Calculations on Te₃Y₂ (space group #70) with r²SCAN+rVV10 shifted to the HSE06 gap yield a refractive index at 589 nm (along a) of 3.63, a refractive index at 589 nm (along b) of 3.56 and a refractive index at 589 nm (along c) of 3.57.

With r²SCAN, we obtain for CuSc5S8 (space group F-43m) a formation energy of -1.96 eV per atom.

With r²SCAN, we obtain for Ca3Pd4Ga4 (space group I-43m) a states at the Fermi level per eV per atom of its element (Ca 3d) of 0.19, a states at the Fermi level per eV per atom of its element (Pd 4d) of 0.12, a states at the Fermi level per eV per atom of its element (Ga 4s) of 0.044 and a states at the Fermi level per eV per atom of its element (Ga 4p) of 0.30.

With r²SCAN, we obtain for In₅Sc₄Sr (space group #123) a width of hyperbolic range of 0.02 eV and a mean interband ε2 from 800 to 2500 nm of 36.

Calculations on CaO₇P₂V (space group #2) with r²SCAN+U shifted to the HSE06 gap yield a refractive index at 589 nm (at 15° from c) of 1.70, a refractive index at 589 nm (nearly perpendicular to the bc plane) of 1.71 and a refractive index at 589 nm (at 10° from b) of 1.72.

Calculations on Na5USe5 (space group C2/m) with r²SCAN+rVV10 yield a formation energy of -1.35 eV per atom.

With r²SCAN+U+rVV10, we obtain for AgBr₄MnNa (space group #74) an electrons per atom (filled shells, Ag 4d) of 9.9, a band centre from the valence band top (filled shells, Ag 4d) of -1.98 eV, an electrons per atom (filled shells, Mn 3d) of 5.2, a band centre from the valence band top (filled shells, Mn 3d) of -3.56 eV, an electrons per atom (filled shells, Br 4p) of 5.6 and a band centre from the valence band top (filled shells, Br 4p) of -2.30 eV.

With r²SCAN, we obtain for AlCuY₄ (space group #15) a volume of 27.3 Å³ per atom.

With r²SCAN, we obtain for GaMg₂Zn (space group #11) an electrons per atom (filled shells, Zn 3d) of 10, a band centre from the Fermi level (filled shells, Zn 3d) of -7.73 eV, an electrons per atom (filled shells, Ga 4s) of 1.7, a band centre from the Fermi level (filled shells, Ga 4s) of -6.59 eV, an electrons per atom (filled shells, Ga 4p) of 3.7 and a band centre from the Fermi level (filled shells, Ga 4p) of -2.76 eV.

With r²SCAN, we obtain for GaMg₅ (space group #38) a plasma frequency of 6.49 eV, a rms Fermi velocity of 9.75 ×10⁵ m/s, a resistivity times mean free path of 12.1 ×10⁻¹⁶ Ω m², a lowest plasma frequency of 6.09 eV, a highest plasma frequency of 6.88 eV and a resistivity times mean free path along best axis of 10.9 ×10⁻¹⁶ Ω m².

With r²SCAN, we obtain for AgN₂O₆Rb (space group #14) a shear modulus of 10.1 GPa, a Young's modulus of 26.7 GPa, a Poisson ratio of 0.32, a density of 3.62 g/cm³, a hydrostatic bulk modulus of 23.6 GPa and a universal anisotropy index of 0.49.

Calculations on KO₄PSr (space group #62) with r²SCAN yield a mean Bader charge (K) of 0.85 e, a mean Bader charge (Sr) of 1.68 e, a mean Bader charge (P) of 3.85 e and a mean Bader charge (O) of -1.60 e.

Calculations on Ru (space group #194) with r²SCAN yield a reflectance (450 nm) of 76 %, a reflectance (550 nm) of 73 %, a reflectance (633 nm) of 75 % and a reflectance (650 nm) of 75 %.

With HSE, we obtain for C₃₄H₂₄Cl₂O₆ (space group #2) a calculated least direct gap of 3.38 eV and a calculated band gap with spin-orbit coupling of 3.33 eV.

Calculations on AsCeO₄ (space group #141) with r²SCAN+U yield a magnetic moment of 0.00 μB per atom.

With r²SCAN, we obtain for CNbTa (space group #12) a colour CIELAB (L*) of 76, a colour CIELAB (a*) of 1, a colour CIELAB (b*) of 2 and a colour CIELAB (C*) of 2.